Computed values

Q: What does r²SCAN+rVV10 give for the reaction SiMe3(NHSiMe3) → SiMe3* + NHSiMe3* (dissociative adsorption) on bare Si(100) in the buckled-dimer p(2×2) phase (1.18 nm² cell)?
A: The change in outward dipole moment per cell from the initial surface to the transition state is 0.67 e Å, the TS partial charge on the reacting N atom (Hirshfeld partitioning) is -0.23 e and the Δμ_z (outward), adsorbed-product state minus pre-step surface is 0.51 e Å.

Task: estimate the optB88-vdW//rev-vdW-DF2 result for Zn–F bond scission of ZnF* to Zn* + F* over Pt(111) (remark: the same calculation in rev-vdW-DF2 missed its lab check).
Answer: E_TS − E_IS, with the adsorbed reactant as initial state 1.24 eV